DFT results

[DFT (PBEsol)] monoclinic TiVB2 [#12], 4/4 superlattice: V/N = 9.6 Å^3/atom